Formula & System & Theory & Partial charge on Fe from IAO population analysis [e] & IAO charge on the 1-hydroxyethane-1,1-diphosphonate ligand [e] & Mean IAO fragment charge per aquo ligand [e] & Highest IAO charge on any H atom [e] & Atomic spin population of iron \\
\hline
[Fe(C$_2$H$_7$O$_7$P$_2$)(H$_2$O)$_5$]⁺ cation in water & octahedral, quintet, ligand bound by 1 phosphoryl O, protonated at alcohol O and phosphoryl O ×3; ligand, in any protonation state: 1-hydroxyethane-1,1-diphosphonate & ωB97M-V/SMD//B3LYP-D4 with no outer waters & 1.43 & -0.74 & 0.06 & 0.448 & 3.79 \\